Computed values

RPBE on rescaled r2SCAN geometries predicts that C trapped at a vacancy in Zr (space group P63/mmc) (vacancies in equilibrium, under 1 bar each of CH4 and H2, if no compound forms) (remark: not checked against measurements; a site further from the vacancy may bind it more; beyond the dilute limit, so only a formal value) has a log10 of the equilibrium concentration of dissolved C in atoms per host atom at 800 °C of -0.2.
RPBE on rescaled r2SCAN geometries gives a C interstitial defect in Ta2N (tantalum heminitride) (space group P-31m) (C pushes one N aside and takes its lattice position, CH4/H2 atmosphere at 1 bar of each gas, barring compound formation) (remark: not checked against measurements; the lowest interstitial has a host atom off its site, which may take a high barrier to reach; in the undisturbed crystal it would dissolve less, bind to vacancies more strongly and perhaps move faster) a log10 of the equilibrium concentration of dissolved C in atoms per host atom at 100 °C of -6.1.
RPBE on rescaled r2SCAN geometries gives a C interstitial defect in TaSi2 (tantalum disilicide) (space group P6_222) (CH4 and H2 partial pressures of 1 bar each, compound formation neglected) (remark: not checked against measurements) a log10 of the equilibrium concentration of dissolved C in atoms per host atom at 100 °C of -53.8, a log10 of the equilibrium concentration of dissolved C in atoms per host atom at 400 °C of -27.7 and a log10 of the equilibrium concentration of dissolved C in atoms per host atom at 800 °C of -15.3.
DFT-r2SCAN predicts that vacancy-trapped carbon in Ag (metallic silver) (space group Fm-3m) (equilibrium vacancies, 1 bar CH4 + 1 bar H2, compound formation excluded) (remark: not checked against measurements; a site further from the vacancy may bind it more) has a log10 of the equilibrium concentration of dissolved C in atoms per host atom at 100 °C of -71.8, a log10 of the equilibrium concentration of dissolved C in atoms per host atom at 400 °C of -36.9 and a log10 of the equilibrium concentration of dissolved C in atoms per host atom at 800 °C of -20.5.